* GaAs, O–Ga defect pair (O_As–Ga_As), charge +1, atom: As with 4 Ga at 2.48 to 2.58 Å, 3.6 Å from the defect: r²SCAN (remark: the ground state's spin is unsure) ground-state q_Bader(As) -0.63 e, Δq_Bader(As) relative to the pristine bulk 0.04 e
* CuAu-I ordered InGaAs2 [P-4m2], vacancy–Te defect pair (V_As–Te_As), In and Ga in alternate (001) planes (the real alloy is mostly random), charge 0, atom: As with 2 Ga at 2.43 to 2.47 Å and 2 In at 2.62 Å, 4.0 Å from the defect: r²SCAN ground-state q_Bader(As) -0.70 e, Δq_Bader(As) relative to the pristine bulk -0.01 e